Formula & Space group & Method & Shear modulus (Hill average) [GPa] & Young's modulus (Hill average) [GPa] & Elastic constant C11 [GPa] & Elastic constant C12 [GPa] & Elastic constant C13 [GPa] \\
\hline
rhombohedral ordered Sc$_{0.5}$Al$_{0.5}$N & R-3m & DFT-PBEsol & 160.3 & 391.2 & 474.9 & 127.6 & 95.18 \\